Computed values

Formula	Symmetry	Method	Formation enthalpy [eV per atom]
Li5GeP3	C2/m	r²SCAN+rVV10	-0.7
Li8MgGe	No. 25	GGA-PBE	-0.1